First-principles data

Formula & Case & Functional & Remark & Segregation energy from a substitutional site in bulk Cu (negative if bound) [eV] \\
\hline
Ni at the Σ9 (114)[1-10] symmetric tilt grain boundary in fcc Cu & substituting for Cu 2.1 Å from the boundary plane, one solute atom per 1.08 nm² & r²SCAN & this method missed its lab check & 0.02 \\